DFT results

Au3VTe4 (gold vanadium telluride) (space group P-43m, cubic)
functional: PET-OMAD-S+D3(BJ) (machine-learned potential)
bulk modulus B0: 25 GPa

Na2LaO6I (space group R-3, rhombohedral), +1% (11-20) biaxial strain
functional: PBEsol
calculated minimum direct band gap: 2.700 eV